GLLB-SC run on AlCaInSe4 (space group I-4, no. 82), +2% biaxial strain in the (100) plane finished: effective mass of electrons = 0.35 m₀
r2SCAN+D3(BJ) run on C4H5N3O2 (space group P1, no. 1) finished: effective mass of electrons = 2.65 m₀
N12-SX run on GaInNa2Se4 (space group I-4, no. 82) finished: effective mass of electrons = 0.25 m₀
HSE06 run on Ga2N3P3Sc4 (space group P3m1, no. 156) finished: effective mass of electrons = 0.33 m₀
r2SCAN+D3(BJ) run on C2H4N2O2 (space group P21/c), at 1.5 GPa finished: effective mass of electrons = 1.16 m₀
r2SCAN+D3(BJ) run on Cu2I6Te (space group R-3, no. 148) (remark: doubtful) finished: effective mass of electrons = 0.60 m₀
mBEEF run on Al2SSe3Tl2 (space group Pm, no. 6) finished: effective mass of electrons = 0.43 m₀
r2SCAN run on Pb2S2SeZn (space group Cmc2_1, no. 36), -0.5% biaxial strain in the (001) plane finished: effective mass of electrons = 0.38 m₀
HSE06+D3 run on FeNb2S6 (space group Cm, no. 8), +1.6% uniaxial strain along [010] (remark: doubtful) finished: effective mass of electrons = 0.99 m₀
PBEsol run on Ca2GeSiSr2 (space group Imma, no. 74) (remark: doubtful: the gap is so narrow that the bands may be inverted) finished: effective mass of electrons = 0.35 m₀
HSE06+D3(BJ) run on C20H19NO4 (space group P-1, no. 2), -3.6% biaxial strain in the (010) plane, other dimensions held (remark: doubtful) finished: effective mass of electrons = 6.87 m₀
r2SCAN run on BiBr2I (space group C2/m, no. 12) finished: effective mass of electrons = 0.69 m₀
GLLB-SC run on cubic potassium tantalate, -1% biaxial strain in the (110) plane finished: effective mass of electrons = 0.51 m₀ [observed: unstrained KTaO3 (perovskite, Pm-3m): electron mass 0.69 m_e]
rev-vdW-DF2 run on PdPt5S12 (space group C2/m, no. 12) finished: effective mass of electrons = 0.29 m₀
r2SCAN+D3(BJ) run on C20F18 (space group C2, no. 5) (remark: doubtful) finished: effective mass of electrons = 8.50 m₀
HSE06+D3 run on CBr3F3Ge (space group C2/m), at 4 GPa finished: effective mass of electrons = 1.28 m₀